DFT results

Crystal & Symmetry & Theory & Total magnetic moment per atom [μB/atom] \\
\hline
SbOCl & Pnma & r2SCAN+D4 & 0.00 \\